First-principles data

r2SCAN+rVV10 run on C2H6 adsorbed at the bare (0001) face of β-Si3N4, molecularly adsorbed at 0.67 per nm² (remark: the surface is metastable, as it has a lower form; at best metastable, as a reacted form is lower in r2SCAN+rVV10) finished: closest bonding distance of adsorbate H to surface Si = 1.89 Å, largest adsorption-induced change in C-H bond length = 0.041 Å, largest Δd(C-C) on adsorption = -0.008 Å